rev-vdW-DF2 run on ZrNiCuAl [F-43m] finished: N(E) within ~0.2 eV of E_F = 0.449 states/eV per atom, mean magnitude of the group velocity on the Fermi surface = 3.767 10⁵ m/s, Hill-averaged shear modulus G_H = 47.67 GPa, VRH-averaged elastic modulus E = 129.0 GPa, stiffness matrix element C11 = 194.3 GPa, stiffness matrix element C12 = 121.6 GPa
LDA+SOC run on SrRuP [P4/nmm], -1.6% biaxial strain in the (001) plane finished: N(E) within ~0.2 eV of E_F = 0.533 states/eV per atom
OFR2 run on fluorite-type Sn2Pt, (111) plane strained biaxially by +2% finished: N(E) within ~0.2 eV of E_F = 0.357 states/eV per atom, mean magnitude of the group velocity on the Fermi surface = 8.501 10⁵ m/s, total energy per atom referenced to zero strain = 8.272 meV per atom, mean biaxial stress (tension positive) = 2.725 GPa
DFT-PBEsol run on AlB2-type ZrB2, (10-10) plane strained biaxially by +1% finished: N(E) within ~0.2 eV of E_F = 0.102 states/eV per atom, total energy per atom referenced to zero strain = 3.833 meV per atom, mean biaxial stress (tension positive) = 5.968 GPa
r2SCAN-L run on Au2LaSrP2 [P-3m1], uniaxially strained by -3.6% along [11-20] finished: N(E) within ~0.2 eV of E_F = 0.353 states/eV per atom
DFT-r2SCAN run on PdCa2 [I4/mmm] (remark: doubtful) finished: N(E) within ~0.2 eV of E_F = 0.536 states/eV per atom
rev-vdW-DF2 run on L12 InPt3 [Pm-3m], uniaxially strained by +0.75% along [111] finished: N(E) within ~0.2 eV of E_F = 0.787 states/eV per atom, mean magnitude of the group velocity on the Fermi surface = 3.857 10⁵ m/s, total energy per atom referenced to zero strain = 0.622 meV per atom, axial stress under uniaxial loading (tensile positive) = 1.687 GPa
DFT-PBEsol run on CdSc4C2S [P-6m2], on the lattice of MgSc4C2S finished: N(E) within ~0.2 eV of E_F = 0.569 states/eV per atom
vdW-DF3-opt1 run on In3B2AsSb4 [R3m] finished: N(E) within ~0.2 eV of E_F = 0.126 states/eV per atom
DFT (LDA) run on Si5C2Ge3 [Cm] finished: N(E) within ~0.2 eV of E_F = 0.089 states/eV per atom
AM05 run on Rh3PtGa2 [P2/m], +3% biaxial strain in the (001) plane, other dimensions held finished: N(E) within ~0.2 eV of E_F = 0.794 states/eV per atom
optB86b-vdW run on LaCd2HgSi [I4mm] finished: N(E) within ~0.2 eV of E_F = 0.290 states/eV per atom
DFT (LDA) run on Pt4HfYGe2 [P-6m2] finished: N(E) within ~0.2 eV of E_F = 0.191 states/eV per atom
LDA (VWN) run on Te [Pm-3m] finished: N(E) within ~0.2 eV of E_F = 0.557 states/eV per atom, mean magnitude of the group velocity on the Fermi surface = 15.95 10⁵ m/s, directionally averaged bare plasma frequency = 11.00 eV, ρ_0λ averaged over transport directions = 6.479 10⁻¹⁶ Ω m²
DFT-r2SCAN run on Ag3Ga [Pm-3m] finished: N(E) within ~0.2 eV of E_F = 0.310 states/eV per atom, mean magnitude of the group velocity on the Fermi surface = 11.61 10⁵ m/s, directionally averaged bare plasma frequency = 8.403 eV, ρ_0λ averaged over transport directions = 8.664 10⁻¹⁶ Ω m²
HISS run on Zn4YSr [Immm] finished: N(E) within ~0.2 eV of E_F = 0.532 states/eV per atom
DFT-r2SCAN run on Cr2TaN [Cmmm] finished: N(E) within ~0.2 eV of E_F = 0.672 states/eV per atom, mean magnitude of the group velocity on the Fermi surface = 3.306 10⁵ m/s
DFT-PBEsol run on HfGe3Zr4N2 [Fmmm] finished: N(E) within ~0.2 eV of E_F = 0.654 states/eV per atom, Hill-averaged shear modulus G_H = 47.85 GPa, VRH-averaged elastic modulus E = 126.4 GPa, VRH Poisson's ratio = 0.321, polycrystalline P-wave velocity = 4.865 km s⁻¹, isotropic aggregate V_S = 2.497 km s⁻¹
DFT-HSE06 run on Mo3Ru3N4 [P4mm] finished: N(E) within ~0.2 eV of E_F = 0.348 states/eV per atom, spin polarization P close to the Fermi level = -20.36 %, maximum atom-resolved spin moment = 0.804 μ_B
DFT-HSE06 run on SrPt5 [P6/mmm], -2.4% biaxial strain in the (10-10) plane finished: N(E) within ~0.2 eV of E_F = 0.466 states/eV per atom, total energy per atom referenced to zero strain = 22.28 meV per atom, mean biaxial stress (tension positive) = -8.129 GPa
AM05 run on YV2Ga2 [I4/mmm] finished: N(E) within ~0.2 eV of E_F = 0.968 states/eV per atom
SCAN run on LaYSi2 [Amm2] finished: N(E) within ~0.2 eV of E_F = 0.663 states/eV per atom, mean magnitude of the group velocity on the Fermi surface = 3.244 10⁵ m/s
DFT-r2SCAN run on Tl4GeSb2Te [I-42m] finished: N(E) within ~0.2 eV of E_F = 0.058 states/eV per atom
DFT (LDA) run on VHf3CN3 [I4mm] (remark: not the ground state) finished: N(E) within ~0.2 eV of E_F = 0.472 states/eV per atom, spin polarization P close to the Fermi level = 20.44 %, maximum atom-resolved spin moment = 0.461 μ_B